First-principles data

## CaScIrPt (Amm2)
TM results
enthalpy of formation: -0.51 eV per atom

## Sn₂VSe₄Te₂ (P3m1)
rev-vdW-DF2 results
enthalpy of formation: -0.17 eV per atom

## Bi₂LaAlO₆ (P4/mmm)
r2SCAN results
enthalpy of formation: -1.76 eV per atom

## CdLa₂MnO₆ (R-3)
PBEsol results
enthalpy of formation: -2.54 eV per atom

## Rb2MgZn2S4 (C2/m)
SevenNet-0 (machine-learned potential) results
enthalpy of formation: -1.09 eV per atom

## Cd₂Pt₆Si (C2/m)
HSE06 results
remark: doubtful: it includes the strain energy of another functional's geometry
enthalpy of formation: -0.48 eV per atom

## LaFe₂CoC (P4/mmm)
PBEsol results
enthalpy of formation: 0.07 eV per atom

## Al2B5N4Sb3 (R3m)
r²SCAN+rVV10 results
enthalpy of formation: 0.13 eV per atom

## HfZr₃Si₂C₆ (P3m1)
PET-MAD-S 1.6 (machine-learned potential) results
enthalpy of formation: -0.19 eV per atom

## ZrP12 (Fm-3m)
PBEsol results
enthalpy of formation: 0.66 eV per atom

## TiSnS4 (P-4m2)
r2SCAN results
enthalpy of formation: -0.97 eV per atom

## FePt₃Cd₂ (P4/mmm)
HSE06 results
enthalpy of formation: -0.50 eV per atom

## GaBiS₄ (Cmmm)
MACE-MPA-0 (machine-learned potential) results
enthalpy of formation: 0.00 eV per atom

## Rb₂ZnH₄ (I4/mmm)
RPA@r²SCAN results
remark: doubtful: it includes the strain energy of another functional's geometry
enthalpy of formation: -0.14 eV per atom

## AlB₄Sb₃As₂ (R3m)
PBEsol results
enthalpy of formation: 0.34 eV per atom

## C₂₄H₁₄N₂O₂S₂ (P2₁/c)
r²SCAN+D3(BJ) results
enthalpy of formation: -0.09 eV per atom